First-principles data

Task: estimate the r2SCAN result for Hg on Sn's site in rutile SnO2 [P42/mnm] (net spin 1 μB at charge -1 and 0 μB at charge -2) (remark: this method missed its lab check).
Answer: transition level ε(−/2−) measured from the VBM 1.58 eV and transition level ε(−/2−) measured down from the CBM 0.20 eV

Q: What does CCSD(T)//ωB97X-D3(BJ) give for the electron-impact fragmentation of W(CO)3(PH3) gas into the anion W(CO)2(PH3)⁻ and the cation CO⁺ (remark: not checked against measurements)?
A: The E_th (thermochemical, 0 K) is 14.66 eV.

Task: estimate the r2SCAN result for Cd on Ga's site in beta-Ga2O3 [C2/m] (in its lowest form at each charge) (remark: the supercell may bias an open shell's anisotropy; not checked against measurements).
Answer: dE_f/dε_∥ ((001) biaxial strain, tension positive, charge state +1, E_F = E_VBM) -125 meV/% and slope of defect formation energy vs. tensile strain, uniaxial stress along [100], charge +1, Fermi level at the valence band edge -9 meV/%

Task: estimate the r²SCAN on r²SCAN+rVV10 geometries result for a surface Si atom (bonded to O and 2 Si, and to O of the adsorbate; 1.4 Å below the adsorbate-free surface's top heavy atom) beside reacted SOCl2 (split into Cl2S (with no bond to the surface) and O (on Si)) on Si(100)-(2×1):H,OH with one of each on every dimer and all OH along the same edge of the row (at a coverage of 0.85/nm²) (remark: the surface is metastable, as it has a lower form; other products may be lower).
Answer: atoms-in-molecules (AIM) charge on Si in the ground state 1.71 e and Bader charge on Si in the core-hole state, including the charge of the hole 0.92 e

Q: What does LAK on r²SCAN geometries give for a Zn atom (bonded to 4 O; 3.11 Å from the defect) at interstitial H (charge -1; as H on metal; nearest metals Zn at 1.7 Å, Zn at 1.9 Å, Zn at 2.5 Å, Zn at 2.8 Å and Zn at 3.1 Å) in amorphous phase of In-Ga-Zn-O with 2:1:3 cation stoichiometry (remark: such values missed their lab check; a learned potential made the glass; usually not the lowest form at this charge; includes a lasting rearrangement of the glass)?
A: The ⁶⁷Zn quadrupole coupling C_Q (eQV_zz/h) is -19.9 MHz.

Q: What does LC-ωPBE-D3(BJ)/SMD//B3LYP-D4 give for the aqueous oxidation of the Ge-Ge bond of Ge(GeH3)2(OH)-GeH3 (a cluster model of germanium) by H2O2 with HF (3 further explicit waters, etchant at 1 mol/L, its parts already together, multistep oxidation) (remark: this method missed its lab check; ωB97M-V's barriers for Ge and SiGe are far above those from measured etch rates)?
A: The overall free-energy barrier ΔG‡ (25 °C, largest climb from the reactants or any earlier minimum) is 157.0 kJ mol⁻¹ and the log10 of the reaction rate per bond in 1/s from the Eyring equation at 25 °C with the preassociated etchant complex at 1 M is -14.7.

Q: What does PBEsol give for the band of the O-H stretch of hydrogen-bonded OH bonded to three Al (one mode per cell) at the reacting site before the step O-H* + HfCl4 → O-HfCl3* + HCl on a-Al2O3 terminated by OH at an areal density of 7.2 nm⁻² (slab model with a cell area of 1.1 nm²) (remark: not checked against measurements; one small patch, and a learned potential made the glass; other bonds also changed, which the equation doesn't show)?
A: The IR band intensity per simulation cell (electric field along the surface normal) is 3.2 km/mol.

Task: estimate the RPBE//rev-vdW-DF2 result for dissociation of adsorbed Ir(acac)(CO)2 into adsorbed Ir(acac)(CO) and CO on Ir(111) holding 23.0 B adatoms per nm² (1.61 nm² cell, acac: acetylacetonate) (remark: the layer has a lower arrangement that the search missed; the barrier may be far too high, as the path may not begin at the reactant's lowest pose; the surface itself rearranges; the search may have missed a lower arrangement of the layer).
Answer: intrinsic activation energy of the surface step, from the adsorbed reactant 0.29 eV and E_TS relative to the gas-phase reactant -0.29 eV

Task: estimate the ωB97M-V//ωB97X-D3(BJ) result for gaseous Ti(NHtBu)(OMe)3 (name: (tert-butylamido)trimethoxotitanium) (remark: not checked against measurements).
Answer: ionization energy without geometry relaxation 8.24 eV, adiabatic ionisation energy 7.37 eV, EA_ad 0.56 eV and VDE of the anion 1.32 eV

Q: What does r²SCAN with HSE06 band edges give for nitrogen substituting for selenium in ordered Mg0.125Zn0.875Se [#216] (ordered alloy, 16e, first shell of 3 Zn and 1 Mg at 2.47 Å on average, atoms exchanged with elemental reservoirs) (remark: not checked against measurements)?
A: The formation energy ΔE_f with the Fermi level at the center of the bandgap is 2.32 eV and the energetically most favorable charge state, Fermi level halfway between VBM and CBM is -1 e.

Q: What does LDA give for polar orthorhombic (Pca21) HfO2 with La on 6.25% of the cation sites and V on 6.25% of the cation sites (cell relaxed to zero stress, single Hf28La2V2O64 SQS, all units switched together through Pbcm, oxygen penetrating the cation planes) (remark: the same calculation in r2SCAN+rVV10 missed its lab check; real films switch at far lower fields)?
A: The forward-switching intrinsic E_c, from the steepest gradient of the energy–polarization path is 15.6 MV/cm and the intrinsic coercive field from the maximum slope of the switching path, backward is 12.8 MV/cm.

Task: estimate the HSE06 result for B on Si's site next to F on O's site in HfSiO4 [I41/amd] (charge +1, spin 1/2, about Cs symmetry, nucleus: Hf with 8 O at 2.10 to 2.31 Å, 4.01 Å from the atom with the most spin) (remark: the isotropic part lacks core polarization).
Answer: Hf-177 isotropic HFCC -7.64 MHz and ¹⁷⁷Hf dipolar HFC A_dip (A∥ = A_iso + 2A_dip) 0.77 MHz

Q: What does rev-vdW-DF2 give for a 6-atom Zn cluster on α-cristobalite SiO2(101) with 2.4 OSiMe3 and 2.4 OH per nm² (lowest form found, unreacted with the surface) (remark: the same calculation in r2SCAN+rVV10 missed its lab check; may include a change of the surface itself; an atom lies within the surface)?
A: The E_form per atom (vs. bulk metal) is 0.83 eV, the binding energy per atom relative to free atoms (positive = bound) is 0.27 eV, the binding energy relative to separate adsorbed clusters of 4 and 2 atoms (positive if bound) is 0.37 eV and the binding energy relative to separate adsorbed clusters of 3 and 3 atoms (positive if bound) is 0.47 eV.

Task: estimate the r²SCAN+rVV10//rev-vdW-DF2 result for the reaction Cu(C2H4)* → Cu* + C2H4* on Al/Cu-terminated θ-CuAl2(101) (remark: the same calculation in rev-vdW-DF2 missed its lab check).
Answer: intrinsic activation energy of the surface step, from the adsorbed reactant 0.52 eV

Task: estimate the HSE06 result for a substitutional sulfur dopant complexed with the fluorine interstitial in Ge (net spin moment: 1 μB for charge 0, 0 μB for charge -1) (remark: one charge is never the lowest (negative U); it has rearranged away from the named sites; such values missed their lab check).
Answer: relaxation energy in charge state 0, from the equilibrium geometry of charge state -1 0.47 eV

Task: estimate the r2SCAN result for boron substituting for silicon complexed with chlorine substituting for carbon in 4H-CSi (global-minimum configuration found for each charge state) (remark: not checked against measurements).
Answer: relaxation volume at charge +2, Fermi level at the top of the valence band 3.8 Å3, relaxation volume of the defect with charge +2, electron chemical potential at the CBM 4.5 Å3, dE_f/dε_∥ ((001) biaxial strain, tension positive, charge state +2, E_F = E_VBM) -194 meV/%, strain derivative of the defect formation energy for uniaxial stress along [100] (tensile strain positive), charge state +2, E_F at the VBM, minimum over defect orientations -98 meV/% and strain coefficient of the formation energy (tension positive) for uniaxial loading along [100] with free lateral relaxation, most positive over orientations, charge +2, Fermi level at E_V -37 meV/%

Task: estimate the binary-encounter-Bethe (BEB) theory on G0W0 levels//ωB97X-D3(BJ) result for gaseous InF3(SMe2) (name: (dimethyl sulfide)trifluoroindium) (remark: not checked against measurements).
Answer: Maxwellian electron-impact ionization rate coefficient at T_e = 2 eV 1.3e-16 m³/s, Maxwellian electron-impact ionization rate coefficient at T_e = 3 eV 1.6e-15 m³/s, Maxwellian electron-impact ionization rate coefficient at T_e = 5 eV 1.4e-14 m³/s and Maxwellian electron-impact ionization rate coefficient at T_e = 10 eV 8.9e-14 m³/s

Q: What does PBEsol on HSE06 geometries give for magnesium substituting for aluminum complexed with sulfur substituting for nitrogen in AlN (charge +1, spin 1/2, about Cs symmetry, nucleus: S with 3 Al at 2.19 to 2.22 Å and 1 Mg at 2.35 Å, part of the defect, 3.16 Å from the atom with the most spin)?
A: The Voronoi spin population of the atom is 0.059 electrons.

Task: estimate the PBE0-D3(BJ)/SMD//B3LYP-D4 result for the Si–N bond-breaking reaction between H2PO4⁻ and a cluster mimicking silicon nitride (Si(NHSiH3)(OH)2-NHSiH3) under aqueous conditions (associative pathway, 3 additional explicit waters, etchant concentration 1 mol/L) (remark: this method missed its lab check).
Answer: ΔG of the reactant complex vs. separated reactants (25 °C) 0.1 kJ mol⁻¹, ΔG of TS1 for Si-O bond formation at 25 °C with respect to the separate reactants 54.8 kJ mol⁻¹, ΔG of the adduct intermediate with respect to the separate reactants at 25 °C -1.0 kJ mol⁻¹, G(TS2) − G(separated reactants) for the Si–N bond-breaking step at 25 °C 5.2 kJ mol⁻¹ and relative free energy of the product complex (PC) at 25 °C, with the sum of the isolated reactants set to zero -34.9 kJ mol⁻¹

Task: estimate the optB86b-vdW on r²SCAN geometries result for manganese substituting for gold in Al2Au [#225] (element-rich limits at μ_i = μ_i(pure element) or where a vacancy formation energy reaches zero, other compounds neglected) (remark: not checked against measurements).
Answer: solution energy of Mn under Au-rich conditions, relative to bulk Mn 1.90 eV and solution energy of Mn under Al-rich conditions, relative to bulk Mn 0.58 eV

Task: estimate the RPBE ΔSCF on r²SCAN+rVV10 geometries result for an O atom (bonded to C and Hf) of intact adsorbed Hf(OEt)4 on bare (0001)-oriented ruthenium surface (at a coverage of 0.63/nm²) (remark: not checked against measurements).
Answer: core-level O 1s binding-energy shift (relative to O bonded to C and Hf in gaseous Hf(OEt)4, a mean over 4 such atoms, after adding the adsorbate-free surface's work function) -0.51 eV

Task: estimate the ωB97M-V/SMD//B3LYP-D4 result for aqueous Ga-N scission with HF as the etching species (Ga(OH)2(H2O)-NHGa(OH)2(H2O) cluster for GaN) (3 additional explicit H₂O, etchant at 1 mol L⁻¹, path starting with binding of the new group at the metal center) (remark: this method missed its lab check; includes the metal's uptake of water; the metal may hold too few waters; forms with a further bridge, which can be much lower, were left out).
Answer: electronic energy of the first transition state (Ga-F bond formation) relative to the separated reactants -80.0 kJ mol⁻¹

Q: What does r2SCAN give for the 12 Ga atoms in amorphous gallium-zinc oxide (1:5 Ga:Zn) (quenched, defect-free, sample ID 4) (remark: not checked against measurements; a learned potential made the glass)?
A: The average initial-state Ga 1s binding energy shift of the 12 atoms coordinated by 4 O, relative to the average over all Ga atoms is 0.00 eV.

Q: What does PBEsol give for the band of the Si-N stretch of NH2 bonded to Si (mixed with the motion of the slab's own bonds; 6 modes per cell) at the reacting site before the step N-MoF5* + NH3 → N-MoF4(NH2)* + HF (earlier: MoF6 binds at N-H and loses F as HF; one surface proton had also moved) on β-Si3N4(0001) with 6.0 NH2/nm² and 6.0 NH/nm² (slab model with a cell area of 1.5 nm²) (remark: not checked against measurements; less sure, as it couples to atoms that were held; rough, from few k-points)?
A: The I_IR per cell (in-plane, x + y) is 710 km/mol.

Task: estimate the B3LYP-D4/C-PCM with no outer waters result for aqueous [Co(C2H2N3)(C2H3N3)(H2O)4]⁺ (octahedral, quartet, ligand bound by 2 ring N, protonated at ring N; ligand, in any protonation state: 1,2,4-triazole).
Answer: bond distance d(O–H) for the H with the most positive atomic charge 0.971 angstrom, zero-point vibrational energy 548.7 kJ mol⁻¹ and co-ordination number of the cobalt centre 6

Q: What does r²SCAN+rVV10//rev-vdW-DF2 give for the elementary step MoF6(ads) + SiH3(ads) → MoF5(ads) + SiH3F(ads) on Mo/Si-terminated tetragonal MoSi2(110) (remark: this method puts whole depositions too far uphill)?
A: The reaction energy for separately adsorbed reactants and products is -2.06 eV.

Task: estimate the rev-vdW-DF2//r²SCAN+rVV10 result for a neutral B atom on Al's site in N-adatom 2×2 surface of AlN(0001), covered with H (1.00 nm² simulation cell) (remark: r2SCAN+rVV10 missed its lab check; includes a rearrangement of the surface; the dopant has lost some of that site's bonds).
Answer: segregation energy E(adatom-bearing top-layer site) − E(atomic layer 5) 0.07 eV and ΔE_seg from the 5th to the 3rd atomic layer (negative favours segregation) -0.30 eV

Q: What does harmonic transition-state theory on r²SCAN+rVV10//rev-vdW-DF2 give for Rh(CH2CHCH2)(CO)2(ads) → Rh(CH2CHCH2)(CO)(ads) + CO(ads) on O-covered Rh(211), initial O coverage 7.5 atoms nm⁻² (periodic surface cell of 1.07 square nanometres) (remark: the same calculation in rev-vdW-DF2 missed its lab check on clean surfaces' barriers; the layer rearranges into a higher form than its reference, and a lower one may exist; the slab's lower magnetic state isn't used; may be too fast, as any rise to the separated fragments isn't counted)?
A: The log10 of the forward rate constant in s⁻¹ at 200 °C is 9.3, the log10 of the forward rate constant in s⁻¹ at 300 °C is 10.0, the log10 of the forward rate constant in s⁻¹ at 400 °C is 10.6 and the log10 of the reactive sticking coefficient at 300 °C, neglecting site blocking by the layer is 0.0.

Task: estimate the HSE06 result for the nickel interstitial in luzonite Ga0.75Al0.25As (atomically ordered alloy) (remark: a lower state may be missing; this method missed its lab check on levels).
Answer: 0–0 transition energy for electron capture starting from charge state +1 0.93 eV, lattice reorganization energy λ (e⁻ capture, initial q = +1) 0.18 eV, ⟨ħω⟩ (e⁻ capture, initial q = +1) 27 meV, Huang–Rhys factor S (lower bound, electron capture, q = +1) 6.7, classical barrier height E_b for radiationless electron capture at defect charge +1 0.80 eV and E_em (radiative e⁻ capture, initial charge +1) 0.76 eV

Q: What does r²SCAN+rVV10 give for the band of the rock of CH3 bonded to Si (mixed with the antisymmetric Si-C stretch of CH3 bonded to Si; the 2nd highest in wavenumber of 3 such; 2 modes per cell) at the reacting site after the step O-H* + SiMe3(NMe2) → O-SiMe3* + HNMe2 on Si0.5Ge0.5(100), with OH on each dimer's Si and H on its Ge, on alternate sides of the row (1.2 nm² cell) (remark: one random arrangement of the alloy; the product may have lower forms)?
A: The contribution of the assigned motion to the band is 64 %.

Task: estimate the B3LYP-D4/C-PCM result for aqueous SiH-CH2 at a corner of the cage Si4(CH2)6, whose other corners bear H (prior to attack on the bond marked by the dash).
Answer: Si–C distance to the leaving group 1.879 angstrom

Q: What does r2SCAN give for cadmium substituting for gallium complexed with phosphorus substituting for nitrogen in GaN (global-minimum configuration found for each charge state) (remark: the pair may not be bound; not checked against measurements)?
A: The lowest eigenvalue of the elastic dipole tensor in charge state -1, with the Fermi level at the VBM (positive for lattice expansion) is 26.5 eV, the intermediate principal value of the elastic dipole tensor (positive = expansive) for charge state -1, Fermi level at the VBM is 27.7 eV and the largest principal value of the elastic dipole tensor in charge state -1 with the Fermi level at the VBM (positive for lattice expansion) is 27.7 eV.